First-principles data

[r2SCAN] sodium manganese dioxide (NaMnO2) (space group P-1), neutral Li in an interstitial position, 24 atoms per supercell: net μ_spin per cell = 0.924 μ_B, largest on-site spin moment = 4.112 μ_B
[PBE+D3(BJ)] ordered In0.5Ga0.5S0.75Se0.25 (space group P3m1), neutral In vacancy defect (next to 1 Ga and 3 S), 32 atoms per supercell (remark: doubtful): net μ_spin per cell = 0.332 μ_B, largest on-site spin moment = 0.065 μ_B
[HSE06] CsPbI3 (space group I4/mcm), S substituting for I (4-fold site), 16.7% S (remark: doubtful): net μ_spin per cell = 0.000 μ_B, largest on-site spin moment = 0.000 μ_B
[LDA] ZrTiO4 (space group Cm), V substituting for Ti (4-fold site), 16.7% V: net μ_spin per cell = 1 μ_B, largest on-site spin moment = 0.914 μ_B
[r2SCAN] rutile SnO2 (space group P42/mnm), N substituting for O, under +3% of biaxial strain in the (001) plane, 6.25% N: net μ_spin per cell = 1 μ_B, largest on-site spin moment = 0.628 μ_B
[PBEsol] ordered SbSBr0.5I0.5, Se atom occupying an I lattice site in a sheet, doped with 25% selenium: net μ_spin per cell = 1 μ_B, largest on-site spin moment = 0.177 μ_B
[r2SCAN] SnSi2 (space group P3m1), neutral Si vacancy defect (next to 1 Si and 3 Sn), 24 atoms per supercell (remark: doubtful): net μ_spin per cell = 0.235 μ_B, largest on-site spin moment = 0.085 μ_B
[PBE+D3(BJ)] NaBH8O7 (space group P-1), neutral H vacancy defect (site 2 of 8), 34 atoms per supercell: net μ_spin per cell = 1.001 μ_B, largest on-site spin moment = 0.455 μ_B